Simulation summary

BaSnS3 (R-3c) / HSE06 / ρ_calc 4.657 g/cm3 / mean nearest-neighbour (NN) spacing 2.667 angstrom / unit-cell edge length a 7.236 angstrom / lattice parameter c 16.62 angstrom / average Sn-site bond length (6 nearest neighbors) 2.561 angstrom; vs experiment: BaSnS3 (monoclinic): density = 4.14 g/cm³ (experimental)
Ga2Al2N3As (Pmm2, orthorhombic) / r2SCAN / ρ_calc 4.862 g/cm3 / mean nearest-neighbour (NN) spacing 1.999 angstrom / unit-cell edge length a 3.348 angstrom / unit-cell parameter b 3.372 angstrom / lattice parameter c 9.389 angstrom / average N-site bond length (4 nearest neighbors) 1.967 angstrom
Sc3MoRu4 (P4/mmm, tetragonal) / r2SCAN / ρ_calc 8.308 g/cm3 / mean nearest-neighbour (NN) spacing 2.696 angstrom / unit-cell edge length a 3.148 angstrom / lattice parameter c 12.80 angstrom / average Mo-site bond length (8 nearest neighbors) 2.671 angstrom
Pb2Zn3S2Se3 (R3m) / r2SCAN / ρ_calc 5.684 g/cm3 / mean nearest-neighbour (NN) spacing 2.534 angstrom / unit-cell edge length a 4.013 angstrom / lattice parameter c 57.28 angstrom / average Pb-site bond length (4 nearest neighbors) 2.894 angstrom
AgGaSe2 (P-4m2) / r2SCAN / ρ_calc 5.614 g/cm3 / mean nearest-neighbour (NN) spacing 2.488 angstrom / unit-cell edge length a 3.954 angstrom / lattice parameter c 6.350 angstrom / smallest separation between any silver atom and another atom 2.638 angstrom; vs experiment: AgGaSe2 (chalcopyrite, I-42d): density = 5.84 g/cm³ (X-ray)
Na2TeBr4I2 (I4/m, tetragonal) / HSE06 / ρ_calc 3.602 g/cm3 / mean nearest-neighbour (NN) spacing 2.828 angstrom / unit-cell edge length a 8.506 angstrom / lattice parameter c 9.520 angstrom / average Na-site bond length (8 nearest neighbors) 3.643 angstrom
NaAu3SnTe4 (P-43m) / r2SCAN / ρ_calc 7.066 g/cm3 / mean nearest-neighbour (NN) spacing 2.835 angstrom / unit-cell edge length a 6.635 angstrom / average Sn-site bond length (4 nearest neighbors) 2.804 angstrom
LaYSbN2 (I4mm, tetragonal) / r2SCAN / ρ_calc 5.842 g/cm3 / mean nearest-neighbour (NN) spacing 2.517 angstrom / unit-cell edge length a 4.243 angstrom / lattice parameter c 11.92 angstrom / average N-site bond length (4 nearest neighbors) 2.332 angstrom
K6Ag2IBr3 (C2, monoclinic) / HSE06 / ρ_calc 2.754 g/cm3 / mean nearest-neighbour (NN) spacing 3.369 angstrom / unit-cell edge length a 8.434 angstrom / unit-cell parameter b 14.75 angstrom / lattice parameter c 8.424 angstrom / lattice angle β of the conventional cell 109.9 deg
silver(I) phosphate (I-42m, tetragonal) / r2SCAN / ρ_calc 6.074 g/cm3 / mean nearest-neighbour (NN) spacing 1.846 angstrom / unit-cell edge length a 4.874 angstrom / lattice parameter c 9.634 angstrom / average Ag-site bond length (4 nearest neighbors) 2.347 angstrom; vs experiment: Ag3PO4 (cubic, P-43n): density = 6.37 g/cm³ (298 K)
Li4BrCl3 (Amm2) / PBEsol / ρ_calc 2.013 g/cm3 / mean nearest-neighbour (NN) spacing 2.367 angstrom / unit-cell edge length a 3.992 angstrom / unit-cell parameter b 9.279 angstrom / lattice parameter c 9.533 angstrom / average Li-site bond length (4 nearest neighbors) 2.398 angstrom
LaAuSe2 (Pnnm, orthorhombic) / HSE06 / ρ_calc 7.104 g/cm3 / mean nearest-neighbour (NN) spacing 2.590 angstrom / unit-cell edge length a 6.592 angstrom / unit-cell parameter b 7.590 angstrom / lattice parameter c 4.614 angstrom / mean distance between the Se site and its first-shell neighbors 2.440 angstrom
Be2PbZnTe4 (P3m1, trigonal) / HSE06 / ρ_calc 5.756 g/cm3 / mean nearest-neighbour (NN) spacing 2.603 angstrom / unit-cell edge length a 4.164 angstrom / lattice parameter c 15.39 angstrom / average Pb-site bond length (4 nearest neighbors) 3.119 angstrom
ordered In0.5Al0.5Sb (P4/mmm, tetragonal) / PBEsol / ρ_calc 6.598 g/cm3 / mean nearest-neighbour (NN) spacing 3.080 angstrom / unit-cell edge length a 3.571 angstrom / lattice parameter c 7.603 angstrom / average Sb-site bond length (13 nearest neighbors) 3.296 angstrom
AuIn3Sb2Te2 (P-4m2, tetragonal) / r2SCAN / ρ_calc 6.285 g/cm3 / mean nearest-neighbour (NN) spacing 2.797 angstrom / unit-cell edge length a 4.609 angstrom / lattice parameter c 12.94 angstrom / average Au-site bond length (4 nearest neighbors) 2.744 angstrom
ordered Ag2Te0.25Se0.75 (P1, triclinic) / r2SCAN / ρ_calc 8.118 g/cm3 / mean nearest-neighbour (NN) spacing 2.683 angstrom / unit-cell edge length a 4.484 angstrom / unit-cell parameter b 7.126 angstrom / lattice parameter c 7.859 angstrom / mean nearest-neighbour (NN) distance of tellurium for a coordination number of 6 2.851 angstrom